| formula | symmetry | system | theory | remark | ΔEf [eV atom⁻¹] | measured |
|---|---|---|---|---|---|---|
| bismuth antimonide (BiSb) | F-43m, #216 | - | MS2 | - | 0.35 | - |
| Co2Pt2SiGe | P-6m2 | - | DFT-LDA | doubtful: it includes the strain energy of another functional's geometry | -0.27 | - |
| Sc3GaO6 | R3, #146 | - | MACE-MPA-0+D3(BJ) (machine-learned potential) | - | -3.31 | - |
| stannic oxide (SnO2) | C2/m, #12 | - | DFT (PBE) | - | -1.50 | SnO2 (tetragonal, P42/mnm): formation enthalpy = -580.7 kJ/mol, or -2.006 eV/atom (298 K) |
| LaTi2S4I | P4/mmm, #123 | - | DFT (PBE) | - | -1.42 | - |
| ordered Zr0.5Hf0.5Si2 | F222, #22 | - | PET-OMat-S (machine-learned potential) | - | -0.51 | - |
| silicon dioxide (SiO2) | P6_522, #179 | - | r2SCAN meta-GGA | - | -3.00 | SiO2 (cristobalite): formation enthalpy = -909.5 kJ/mol, or -3.142 eV/atom (298 K) |
| Rb3Cl2Br | P-3m1, #164 | - | optB88-vdW | - | -2.17 | - |
| HfZn2Al | P4/mmm, #123 | - | DFT-LDA | - | -0.36 | - |
| Al6N3P2As | P3m1, #156 | - | r2SCAN meta-GGA | - | -0.80 | - |
| Ba3FeVO7 | I4mm, #107 | - | PBE+U | - | -2.69 | - |
| Na2BaSnO4 | P-6m2, #187 | - | DFT (PBE) | - | -1.65 | - |
| InAlO3 | Cm | - | DFT-LDA | doubtful: it includes the strain energy of another functional's geometry | -2.54 | - |
| ordered GaTe0.25Se0.5S0.25 | P3m1, #156 | P3m1 configuration, 12% heteroatomic pairs | PET-MAD-S 1.6 (machine-learned potential) | doubtful: it includes the strain energy of another functional's geometry | -0.62 | - |
| SrLaFe2O6 | P4/mmm, #123 | - | optB88-vdW | doubtful: it includes the strain energy of another functional's geometry | -2.64 | - |
| HfGeSiN4 | Cm | - | PET-OMat-S+D3(BJ) (machine-learned potential) | - | -0.83 | - |
| Mg2GeZnO4 | P4/mmm, #123 | - | DFT (PBEsol) | - | -1.85 | - |
| digallium tritelluride (Ga2Te3) | R-3m, #166 | - | r2SCAN+rVV10 | doubtful: it includes the strain energy of another functional's geometry | -0.21 | Ga2Te3 (α, F-43m): formation enthalpy = -239 kJ/mol |
| AlB7P8 | Imm2, #44 | - | r2SCAN+rVV10 | doubtful: it includes the strain energy of another functional's geometry | 0.09 | - |
| ordered Hf0.125Ti0.875Si | Pm, #6 | - | DFT (PBE) | - | -0.77 | - |
| W2MoN3 | P-6m2 | - | DFT (PBE) | - | -0.36 | - |
| Hg4MgTe5 | Imm2 | - | vdW-DF-cx | - | -0.25 | - |
| GeBi2SeTe3 | Imm2, #44 | - | DFT-LDA | - | -0.09 | - |
| Au5HCl4 | I4/mmm, #139 | - | PET-OMat-S (machine-learned potential) | doubtful: it includes the strain energy of another functional's geometry | -0.13 | - |
| TaMoO4 | P-42_1m, #113 | - | r2SCAN+rVV10 | doubtful: it includes the strain energy of another functional's geometry | -2.55 | - |
| Gd2LaCo2 | R-3, #148 | - | PBE+U | - | -0.07 | - |
| ordered W0.5Mo0.5Al5 | P312, #149 | - | RPBE+SOC | - | -0.19 | - |
| Sr3Zr2RuO9 | P4/mmm | - | DFT-LDA | doubtful: it includes the strain energy of another functional's geometry | -3.14 | - |
| MoReS2Se2 | P-6m2, #187 | - | r2SCAN meta-GGA | doubtful: it includes the strain energy of another functional's geometry | -0.52 | - |
| AlGaAs2 | Pm | - | PET-OMAD-S (machine-learned potential) | - | -0.36 | - |
| Mn2ZnO3 | Immm, #71 | - | PBE+U | - | -1.86 | - |
| InAl2Sb2As | P3m1, #156 | - | DFT (PBEsol) | - | -0.16 | - |